{"compound": "Cs5Nb2S4Br9", "space_group": "#71", "system": "neutral Nb_Br (site 1 of 3), 40-site supercell, all Δμ = 0 relative to the elemental phases", "method": "DFT-HSE06", "defect formation energy [eV]": 9.01}
{"compound": "Ga2AlSb3", "space_group": "Cm", "system": "neutral Sb vacancy (next to 1 Al and 3 Ga), 36-atom cell, from the pure elements", "method": "SevenNet-0 (machine-learned potential)", "defect formation energy [eV]": 2.05}